Simulation summary

- bare Al(111), Cl atom (in Cl5Si2; bonded to Si, and to Al of the surface) of reacted Si2Cl6 (split into Cl5Si2 (on Al) and Cl (on Al)), coverage 0.91 per nm²: r2SCAN+rVV10 (remark: other products may be lower) bond length Cl-Si 2.19 Å, bond length Cl-Al (to the surface) 2.61 Å, height above the adsorbate-free surface's top heavy atom 2.7 Å